Calculations on Li2Sc(HPO4)(PO4) in P21 with r2SCAN yield an electron occupation of the 3d subshell per scandium atom of 1.1, an occupied Sc 3d band center relative to the valence band maximum of -3.33 eV, an electron occupation of the 1s subshell per hydrogen atom of 0.4, an occupied H 1s band center relative to the valence band maximum of -7.75 eV, an electron occupation of the 3p subshell per phosphorus atom of 1.1 and an occupied P 3p band center relative to the valence band maximum of -4.85 eV.
With r2SCAN, we obtain for BaLaZn4 in Imm2, orthorhombic an electron occupation of the 3d subshell per zinc atom of 10 and a Zn 3d-band center vs. EF (occupied states) of -7.23 eV.